First-principles data

DFT (r2SCAN) predicts that Ta2SiTe4 in P21/c, No. 14 has a calculated band gap of 0.17 eV.
hybrid DFT (HSE06) predicts that Pt2SI2 in I41/amd, No. 141 has a calculated band gap of 1.89 eV.